We ran PBEsol+DMFT on Mn3IrCu2Al3 (P-62m, no. 189) (under 12 GPa) and found that its largest persistent d-electron local moment in the paramagnet is 3.171 μB and its largest unscreened (instantaneous) d-shell local moment is 3.394 μB.
When MoCoGaC (P-6m2) is calculated with HSE, the bulk modulus K is 215 GPa.
We ran r²SCAN on LaTiTaO6 (P-31c) and found that its volume per atom is 13.5 Å³ per atom.
When MnNi2Al3 (P4/mmm) is calculated with LDA, the DOS near E_F (about ±0.4 eV) is 0.472 states/eV per atom and the maximum local spin moment is 2.165 μB.
When Rb2CdPb (Cmcm, no. 63) is calculated with r²SCAN, the calculated smallest direct gap is 0.471 eV.
We ran r²SCAN on Mg2HfBiO6 (R3) and found that its calculated energy band gap is 0.00 eV.
We ran PET-OMat-S (machine-learned potential) on MnTaMoIr (P42/mmc) and found that its volume per atom is 15.4 Å³ per atom.
When ordered Si1.5Sn0.5C (P3m1, no. 156) (+1.5% equibiaxial strain in (0001)) is calculated with GGA-PBEsol, the DOS near E_F (about ±0.4 eV) is 0.123 states/eV per atom, the ΔE vs. the undeformed cell is 5.705 meV/atom and the average in-plane stress (σ_xx + σ_yy)/2 (tensile > 0) is 3.913 GPa.